Calculated properties

With binary-encounter-Bethe (BEB) theory on G0W0 levels//ωB97X-D3(BJ), we obtain for gaseous CI2 (name: diiodomethylene) (remark: this method missed its lab check) a peak total electron-impact ionization cross section of 13.1 Å².